Mo₅GeB₂ [No. 140] | r²SCAN | mean interband ε2 from 800 to 2500 nm: 59
Mn2O2Se [I4/mmm] | r²SCAN | mean interband ε2 from 800 to 2500 nm: 4.0
SnAlTi₄C₂ [No. 187] | r²SCAN | mean interband ε2 from 800 to 2500 nm: 27
Mn₄WTa₅ [No. 123] | r²SCAN | mean interband ε2 from 800 to 2500 nm: 26